Computed values

| formula | symmetry | case | theory | remark | surface energy per unit area [J/m^2] |
|---|---|---|---|---|---|
| orthorhombic KPbF2Br | Cmcm | (100) slab, d_slab = 5.9 Å | DFT-r2SCAN | - | 0.34 |
| BaCrO4 | Cmcm | (001) surface, 4.0 Å film | DFT-HSE06 | - | 0.26 |
| monoclinic TiRuO3 | P21/m | (010) slab, d_slab = 11.0 Å | DFT-PBEsol | - | 1.51 |
| YPtPdIn | F-43m | (110) surface, 4.7 Å film | DFT-r2SCAN | - | 1.02 |
| monoclinic CaNi2In2 | C2/m | (110) slab, d_slab = 11.1 Å | r2SCAN+rVV10 | - | 1.27 |
| hexagonal Y3Rh2PdIn3 | P-62m | (10-10) slab, d_slab = 6.5 Å | rev-vdW-DF2 | doubtful: it includes the strain energy of another functional's geometry | 1.44 |
| rhombohedral Cd5S3Te2 | R3m | (11-20) slab, d_slab = 6.4 Å | r2SCAN+SOC | doubtful: it includes the strain energy of another functional's geometry | 0.33 |
| rhombohedral barium fluorosilicate | R-3m | (11-20) slab, d_slab = 3.6 Å | PET-MAD-S 1.6 (machine-learned potential) | - | 0.37 |
| hexagonal Ru3Co | P63/mmc | (0001) slab, d_slab = 8.3 Å | vdW-DF-C09 | - | 3.28 |
| tetragonal Zn2SnGeAs4 | I-4 | (100) slab, d_slab = 5.7 Å | HSEsol | doubtful: it includes the strain energy of another functional's geometry | 0.81 |
| Ti2VSi2 | P4/mbm | (100) surface, 12.9 Å film | PET-OMat-S (machine-learned potential) | - | 2.49 |
| cubic CaInF6 | Fm-3m | (001) slab, d_slab = 12.9 Å | DFT (LDA) | doubtful: it includes the strain energy of another functional's geometry | 0.42 |
| tetragonal HfZrCoSi2 | I-4m2 | (100) slab, d_slab = 5.7 Å | DFT-HSE06 | doubtful: it includes the strain energy of another functional's geometry | 1.75 |
| triclinic Ag4Al5 | P-1 | (100) slab, d_slab = 8.1 Å | DFT-PBEsol | - | 1.13 |
| trigonal CoAu3Al6 | P3m1 | (11-20) slab, d_slab = 4.2 Å | MACE-MPA-0 (machine-learned potential) | - | 1.02 |
| Hg3STe2 | Cmc21 | (100) surface, 6.7 Å film | SG4 | doubtful: it includes the strain energy of another functional's geometry | 0.14 |